Calculated properties

RhNi3 [P63/mmc, no. 194], (0001)-oriented surface, 4.1 Å thick layer by r2SCAN meta-GGA -> mean nearest-neighbour (NN) spacing 2.457 Å, slab thickness d between the centres of the outermost atoms 2.041 Å, shortest interatomic distance 2.443 Å
Ag3Cu2Al3 [R3m], (11-20) surface, 4.2 Å film by r2SCAN meta-GGA -> mean nearest-neighbour (NN) spacing 2.572 Å, slab thickness d between the centres of the outermost atoms 2.905 Å, shortest interatomic distance 2.315 Å
InSn2 [I4/mmm, no. 139], (001)-oriented surface, 7.4 Å thick layer by r2SCAN meta-GGA -> mean nearest-neighbour (NN) spacing 3.294 Å, slab thickness d between the centres of the outermost atoms 4.826 Å, shortest interatomic distance 3.294 Å
RaCa2As2 [P-3m1], (11-20) surface, 7.3 Å film by HSE06 hybrid DFT -> mean nearest-neighbour (NN) spacing 3.000 Å, slab thickness d between the centres of the outermost atoms 4.826 Å, shortest interatomic distance 2.864 Å
RhPdAs, (100)-oriented slab, ~8 Å thick, indexed on the ordered crystal's axes, outermost Rh replaced by Cu by DFT (PBEsol) -> mean nearest-neighbour (NN) spacing 2.403 Å, vertical height h between the lowest and highest atoms 6.191 Å, shortest interatomic distance between a substituted site and the remainder of the film 2.324 Å
iron platinum [C2/m, no. 12], (100)-oriented surface, 8.6 Å thick layer by DFT (PBEsol) -> mean nearest-neighbour (NN) spacing 2.571 Å, slab thickness d between the centres of the outermost atoms 6.522 Å, shortest interatomic distance 2.561 Å
Ba3Al2Sn2 [Immm, no. 71], (100)-oriented surface, 4.6 Å thick layer by r2SCAN meta-GGA -> mean nearest-neighbour (NN) spacing 2.989 Å, slab thickness d between the centres of the outermost atoms 2.708 Å, shortest interatomic distance 2.496 Å
hexagonal zinc metatitanate, (10-11)-oriented surface, 12.5 Å thick layer by HSE06 hybrid DFT -> mean nearest-neighbour (NN) spacing 1.865 Å, slab thickness d between the centres of the outermost atoms 11.95 Å, shortest interatomic distance 1.727 Å